Task: estimate the r2SCAN meta-GGA result for Hf diffusion via vacancies in cubic Ir (space group Fm-3m, No. 225) (on the Ir sublattice, in a pair with one Ir vacancy).
Answer: QB(Hf, TS) from Bader charge analysis 1.88 e, transition-state hafnium magnetic moment 0.0 μ_B, transition-state relaxation volume 3.0 Å³ and d_min(Hf-Ir) at the TS 2.67 angstrom

Q: What does HSE06-D3(BJ)//r²SCAN+rVV10 give for the ligand transfer O* + BF3 → O-BF2* + F*, which hands F to a top Hf atom (originally bonded to 6 O) on bare monoclinic HfO2(-111) (1.31 nm² cell) (remark: not checked against measurements)?
A: The reactant adsorption energy before reaction (negative means binding) is -2.43 eV and the ΔE_rxn (separated reactants → product) is -2.03 eV.

Task: estimate the a collision-limit estimate on PBE0-D3(BJ) result for the gas-phase reaction Sc(vinyl)Cl2 → ScCl2 + vinyl (remark: not checked against measurements).
Answer: log10 of an upper bound on the high-pressure rate constant in s⁻¹ at 200 °C -17.8, log10 of an upper bound on the high-pressure rate constant in s⁻¹ at 300 °C -11.5 and log10 of an upper bound on the high-pressure rate constant in s⁻¹ at 400 °C -7.0

Q: What does r2SCAN meta-GGA give for nitrogen substituting for oxygen in amorphous indium gallium zinc oxide (In:Ga:Zn = 1:2:1) (O site, originally CN = 3 with r(O–Ga) = 1.84, 1.87 Å and r(O–Zn) = 2.33 Å) (remark: a learned potential made the glass; not checked against measurements, and a related check on crystals missed; one site in one model)?
A: The O vacancy filling energy relative to ½N2 (q = 0 empty, q = -1 filled, EF at the CBM, negative if exothermic) is 0.37 eV and the O vacancy filling energy relative to ½N2 (q = +2 empty, q = -1 filled, EF at the CBM, negative if exothermic) is 0.65 eV.

Q: What does scalar-relativistic Hartree-Fock give for a homonuclear pair of neutral barium atoms in isolation (lowest electronic state found, relative to the separated-atom limit) (remark: not checked against measurements)?
A: The energy relative to the separated atoms at R = 0.8 Å is 833.4 eV, the energy relative to the separated atoms at R = 0.9 Å is 544.1 eV, the energy relative to the separated atoms at R = 1 Å is 368.8 eV, the energy relative to the separated atoms at R = 1.1 Å is 260.7 eV, the energy relative to the separated atoms at R = 1.2 Å is 189.0 eV and the energy relative to the separated atoms at R = 1.3 Å is 138.9 eV.

Q: What does r2SCAN meta-GGA give for a Zn atom (bonded to 4 O; 3.20 Å from the defect) at an O vacancy holding two H (charge 0; as two H on metals; the missing O was bonded to 2 Ga and 1 Zn; nearest metals Ga at 1.7 Å, Zn at 1.9 Å, Ga at 2.9 Å, Zn at 3.4 Å and Zn at 3.6 Å) in amorphous gallium-zinc oxide (1:5 Ga:Zn) (remark: such values missed their lab check; a learned potential made the glass; includes a lasting rearrangement of the glass; the sign means little, as η is near 1)?
A: The ⁶⁷Zn C_Q is 17.0 MHz and the quadrupolar asymmetry is 0.90.

Q: What does HSE06-D3//r²SCAN+rVV10 give for TiBr4 adsorbed on Si(100)-(2×1), with one H on each dimer atom (coverage 0.85 per nm², intact) (remark: not checked against measurements)?
A: The adsorption energy (negative if bound) is -0.65 eV.

Task: estimate the optB88-vdW//rev-vdW-DF2 result for SiI3N(C(CH3)(NCH(CH3)2))(CH(CH3)2)* → SiI2N(C(CH3)(NCH(CH3)2))(CH(CH3)2)* + I* on Si-terminated CoSi2(111) (remark: not checked against measurements; a lower, chelated state may have been missed).
Answer: energy change of the surface reaction, each species adsorbed on its own -2.00 eV

Task: estimate the PBEsol + transition-state theory with r²SCAN vibrations result for V_Mo-V_Si divacancy in tetragonal Mo5 Si3 (space group I4/mcm, No. 140) (remark: the same calculation in r2SCAN missed its lab check on diffusion in compounds; a lower path may exist).
Answer: base-10 logarithm of the point-defect diffusivity (cm²/s) at 300 °C for migration within the basal plane -26.4

Q: What does HSE06 hybrid DFT give for interstitial Ru in zinc-blende AlAs (space group F-43m) (remark: a lower state may be missing; this method missed its lab check)?
A: The highest stable defect charge state is 2 e and the minimum stable charge state is 0.00 e.

Task: estimate the DFT (PBEsol) result for a random distribution of tungsten vacancies in tetragonal N1 W2 (space group I4_1/amd, No. 141) (defect-to-lattice-site ratio 12.0:100, corresponding to 18% of the tungsten positions).
Answer: rms displacement u_rms of atoms from their lattice sites 0.16 angstrom and largest principal strain against the perfect crystal at equal volume (in any cell, uncertain by up to 2 points) 1.7 %

Q: What does r²SCAN+rVV10 give for polar orthorhombic (Pca21) Hf0.5Zr0.5O2 with Lu on 3.12% of the cation sites and Ta on 3.12% of the cation sites (stress-free, one quasi-random Hf15Zr15LuTaO64 cell, single domain, axis 1 the long one and 3 along the polarization as counted from fluorite) (remark: not checked against measurements)?
A: The piezoelectric modulus d33 is -2.4 pm/V, the piezoelectric modulus d31 is -2.8 pm/V, the piezoelectric modulus d32 is -2.3 pm/V, the piezoelectric modulus d15 is -2.7 pm/V, the piezoelectric modulus d24 is 7.4 pm/V and the effective thin-film piezoelectric constant d33,f, clamped in plane, along c is -3.94 pm/V.

Q: What does HSE06 on r²SCAN geometries give for an In atom (bonded to 6 O; 3.04 Å from the defect) at interstitial H (charge -1; as a hydroxyl; nearest metals Zn at 2.4 Å, Zn at 2.4 Å, Zn at 2.6 Å, In at 2.9 Å and In at 3.0 Å) in amorphous mixed oxide of indium, gallium and zinc in the atomic proportions 2:1:2 (remark: such values missed their lab check, which had only other elements; a learned potential made the glass; it may ionize in a larger cell; metals trap two of the electrons, and in HSE06 such forms are almost never as stable as charge +1; includes a lasting rearrangement of the glass)?
A: The C_Q(¹¹⁵In) is 225 MHz.

Q: What does LAK ΔSCF on r²SCAN geometries give for a Zn atom (with a share of the trapped electrons; neighbours O at 2.01, 2.02, 2.20 and 2.35 Å; nearest metal Zn at 2.38 Å; 4.31 Å from the defect) at interstitial H (charge -1; as a hydroxyl; nearest metals Zn at 2.5 Å, Ga at 2.7 Å, Zn at 2.7 Å, In at 2.8 Å and Zn at 2.8 Å) in am-InGaZnO4 (remark: not checked against measurements; a learned potential made the glass; metals trap two of the electrons, and in HSE06 such forms are almost never as stable as charge +1; includes a lasting rearrangement of the glass; without the cell's charged background, about 0.2 eV higher per unit of positive charge)?
A: The Zn 2p core-level shift (CLS) from the mean Zn binding energy in the pristine film is 0.02 eV.

Q: What does DD-r²SCAN give for the As–H complex (As_Si–H_i) in low quartz (SiO2) (overall spin moment 1 μB when the defect charge is -1, 0 μB when it is -2, metastable arrangement when it is -2) (remark: it has rearranged away from the named sites; one charge is never the lowest (negative U); the pair isn't bound at some charges)?
A: The generalized coordinate change ΔQ, charge states -1/-2 is 5.50 amu^½ Å and the max. atomic displacement, -1/-2 is 0.51 angstrom.

Task: estimate the r2SCAN meta-GGA result for the fcc Au (bottom) / fcc Rh (top) interface on (111) planes (sequence from the lowest layer up, 13:16 near-coincidence of surface cells, strains within 1.1%, 14° rotation between one crystal's close-packed rows and the next's) (remark: an idealized interface).
Answer: areal Bader charge density of the bottom Au -0.8 e/nm² and Bader charge per area on the upper Rh (positive = electron loss) 0.8 e/nm²

Q: What does HSE06 hybrid DFT give for a vacancy of P in zinc-blende InP (space group F-43m) (in its lowest form at each charge)?
A: The relaxation volume (charge state +1, electron reservoir at the VBM) is -7.4 Å³, the Ω_rel for q = +1 with EF at the conduction-band minimum is 6.8 Å³, the lower bound over defect orientations of the formation energy change per unit tensile biaxial strain in the (001) plane, charge +1, Fermi level at VBM is 14 meV/%, the maximum dE_f/dε over defect orientations for biaxial tensile strain in the (001) plane, q = +1, EF at the VBM is 61 meV/%, the rate of change of the formation energy with uniaxial-stress tensile strain along [110], q = +1, Fermi energy at the valence band edge, lowest value over orientations is -9 meV/% and the formation energy change per unit tensile strain under [110] uniaxial stress, highest value over orientations, q = +1, EF at the valence band maximum is 68 meV/%.

Q: What does rev-vdW-DF2 give for the reaction CH3C(CH)O* + O* → CH3C(C)O* + OH* on Mo(321)?
A: The C–H distance in the transition state, breaking bond is 1.53 angstrom, the transition-state H–O distance for the bond being formed is 1.25 angstrom, the ν_imag of the transition state (magnitude, slab frozen) is 1447 cm^-1, the q_Bader(ads) at the TS is -2.26 e and the E_ZPE(TS) − E_ZPE(IS) is -0.16 eV.

Task: estimate the r2SCAN meta-GGA result for vacancy-trapped iodine in cubic W (space group Im-3m, No. 229) (exposed to HI and H2 at 1 bar each, equilibrium vacancy population, compound formation suppressed) (remark: not checked against measurements).
Answer: log₁₀ solubility of I (I/host atomic ratio) at 100 °C -78.1, log₁₀ solubility of I (I/host atomic ratio) at 400 °C -45.7 and log₁₀ solubility of I (I/host atomic ratio) at 800 °C -30.6

Task: estimate the PBE0-D3(BJ)//ωB97X-D3(BJ) result for gaseous B2(OH)4 (name: tetrahydroxydiboron).
Answer: ionisation energy (vertical) 10.66 eV

Q: What does transition-state theory with Eckart tunneling on ωB97M-V//ωB97X-D3(BJ) give for the gas-phase reaction TaBr5 + N2H4 → Ta(NH2NH)Br4 + HBr (remark: this method missed its lab check on rates; overstated, as the saddle lies below the reactants)?
A: The log10(k∞/cm³ molecule⁻¹ s⁻¹) at 100 °C is -12.2, the log10(k∞/cm³ molecule⁻¹ s⁻¹) at 200 °C is -12.9, the log10(k∞/cm³ molecule⁻¹ s⁻¹) at 300 °C is -13.3 and the log10(k∞/cm³ molecule⁻¹ s⁻¹) at 400 °C is -13.6.

Q: What does ωB97M-V//ωB97X-D3(BJ) give for gas-phase elimination of atomic chlorine from ZrClBr⁺ yielding ZrBr⁺ (remark: not checked against measurements)?
A: The dissociation energy D_0 is 4.67 eV.

Task: estimate the PBE0-D3(BJ)//ωB97X-D3(BJ) result for the gas-phase reaction e + FeI2 → FeI + I⁺ + 2e (remark: not checked against measurements; includes a large, rough spin-orbit shift; a ground state's spin is unsure).
Answer: thermodynamic threshold (T = 0 K) 13.75 eV

Task: estimate the r²SCAN+rVV10//PBE0-D3(BJ) result for the gas-phase reaction Al(CH3CH(CH2)CH3)2(MeCp) → Al(CH3CH(CH2)CH3)(MeCp)(CH3) + CH3CHCH2 (remark: not checked against measurements).
Answer: molar enthalpy of reaction at 298 K 83.7 kJ mol⁻¹